{"compound": "LuGaO3 (lutetium gallium oxide)", "space_group": "#194", "system": "-3.6% uniaxial deformation along [1-100]", "method": "MACE-MPA-0+D3(BJ) (machine-learned potential)", "remark": "without LO-TO splitting", "highest optical phonon frequency at Γ [cm⁻¹]": 676}
{"compound": "GaBAsSb", "space_group": "#156", "method": "GGA-PBE", "remark": "without LO-TO splitting", "highest optical phonon frequency at Γ [cm⁻¹]": 688}
{"compound": "WMoS4", "space_group": "P-3m1", "method": "PBE+D3(BJ)", "remark": "without LO-TO splitting", "highest optical phonon frequency at Γ [cm⁻¹]": 468}
{"compound": "Sr6N2BiAs", "space_group": "Fm-3m", "method": "GGA-PBE", "remark": "without LO-TO splitting", "highest optical phonon frequency at Γ [cm⁻¹]": 382}
{"compound": "CoZnO2 (cobalt zinc oxide)", "space_group": "#156", "method": "rigid-ion Morse (force field)", "remark": "without LO-TO splitting", "highest optical phonon frequency at Γ [cm⁻¹]": 652}
{"compound": "chromic arsenate (CrAsO4)", "space_group": "#82", "method": "CHGNet 0.3.0 (machine-learned potential)", "remark": "without LO-TO splitting", "highest optical phonon frequency at Γ [cm⁻¹]": 782}
{"compound": "GaAl3P2As2", "space_group": "#6", "system": "biaxial ε∥ = +1%, (001) plane", "method": "GGA-PBE", "remark": "without LO-TO splitting", "highest optical phonon frequency at Γ [cm⁻¹]": 416}
{"compound": "Nb2AlC MAX phase", "space_group": "#194", "system": "external pressure of 12 GPa", "method": "PET-MAD-S 1.6 (machine-learned potential)", "remark": "without LO-TO splitting", "highest optical phonon frequency at Γ [cm⁻¹]": 660}